Computed values

With DD-PBE0 on HSE06 geometries, we obtain for P on Si's site next to Ti on Hf's site in HfSiO4 (space group I41/amd) (charge 0, spin 1/2, about C2v symmetry, nucleus: P with 4 O at 1.52 to 1.56 Å, part of the defect, 3.22 Å from the atom with the most spin) a N↑ − N↓ in the atom's Voronoi cell of 0.001 electrons. Calculations on the complex formed by antisite C on the Si sublattice and a P-on-Si substitution in 4H-SiC (4H polytype, charge 0, spin 1/2, on the quasi-cubic site of Si and the quasi-cubic site of Si, about C1 symmetry, nucleus: P with 4 C at 1.71 to 1.84 Å, part of the defect, 3.53 Å from the atom with the most spin) with DD-PBE0 on HSE06 geometries (remark: this charge is never the stable one) yield a N↑ − N↓ in the atom's Voronoi cell of 0.005 electrons. Calculations on Sc on Hf's site next to a vacancy of O in monoclinic HfO2 (space group P21/c) (charge +2, spin 1/2, on the O site with 3 Hf at a mean 2.08 Å, about C1 symmetry, nucleus: Sc with 6 O at 2.04 to 2.17 Å, part of the defect, 2.17 Å from the atom with the most spin) with PBEsol on HSE06 geometries yield a N↑ − N↓ in the atom's Voronoi cell of -0.008 electrons. Calculations on S on N's site next to Ti on Al's site in wurtzite AlN (space group P63mc) (charge +1, spin 1/2, about Cs symmetry, nucleus: Al with 4 N at 1.86 to 1.94 Å, 2.76 Å from the atom with the most spin, mean of 2 alike) with PBEsol on HSE06 geometries yield a N↑ − N↓ in the atom's Voronoi cell of 0.014 electrons. With DD-PBE0 on HSE06 geometries, we obtain for the complex formed by a Si-on-La substitution and an Y-on-La substitution in hexagonal La2O3 (charge 0, spin 1/2, about Cs symmetry, nucleus: La with 7 O at 2.35 to 2.75 Å, 6.64 Å from the atom with the most spin, mean of 2 alike) (remark: this charge is never the stable one) a N↑ − N↓ in the atom's Voronoi cell of 0.003 electrons. Calculations on the complex formed by a substitutional B impurity and a substitutional Te impurity in c-Si (charge 0, spin 1/2, about Cs symmetry, nucleus: Si with 4 Si at 2.36 Å, 8.13 Å from the atom with the most spin) with PBEsol on HSE06 geometries (remark: the cell is far too small for this state; sensitive to the k-mesh) yield a N↑ − N↓ in the atom's Voronoi cell of 0.005 electrons.